Computed values

When cleavage through a sheet of interstitial Li in the (10-10) plane of AlN [P63mc] (wurtzite structure, 1.62 Li per nm² or 1 per 4 primitive cells of the plane, neutral cell, cut between atomic planes 1.79 Å apart, with Al and N outermost on both sides) is calculated with PBEsol on rescaled r2SCAN geometries (remark: not checked against measurements), the change in unrelaxed cleavage energy per Li atom with respect to the pristine crystal is -3.32 eV, the ideal cleavage strength (rigid separation, estimated at the opening where the r2SCAN stress peaks) is 36.9 GPa and the relative change in peak traction compared with the pure crystal, estimated at the r2SCAN peak opening is -12.3 %.